Simulation summary

crystal & case & theory & remark & result \\
\hline
N on Si's site with added H near the interface of SiO2 on Si(001) (model 2) & 8.3 Å into the Si from interface 1 & HSE & one site in one model; this method missed its lab check & isotropic Si-29 hyperfine coupling constant of the atom with the largest spin density, charge state +1 -96.5 MHz \\
V_Si near the SiO$_2$/Si$_{0.75}$Ge$_{0.25}$(110) interface (Si$_{0.75}$Ge$_{0.25}$ pseudomorphic to Si) & Si$_{0.75}$Ge$_{0.25}$ side of interface 2, d = 6.5 Å, NN = 2 Ge + 2 Si & HSE & one site in one model; this method missed its lab check & isotropic Si-29 hyperfine coupling constant of the atom with the largest spin density, charge state -1 -431.1 MHz \\
Si vacancy with added 2 H near the interface of HfO2/SiO2 on Si(001) & depth 3.0 Å in the Si, upper (001) face against SiO$_2$, interface 1 & HSE & one site in one model; this method missed its lab check & isotropic Si-29 hyperfine coupling constant of the atom with the largest spin density, charge state +1 -110.7 MHz \\
interstitial H near the interface of SiO2 on the polar faces of 4H-SiC (model 3) & 0.1 Å into the amorphous SiO2 from interface 2, the C face, (000-1), of 4H-SiC against SiO2, bonded to 1 C at charge +1, bonded to 1 Si at charge -1 & HSE & one site in one model; this method missed its lab check & isotropic Si-29 hyperfine coupling constant of the atom with the largest spin density, charge state 0 -1457.9 MHz \\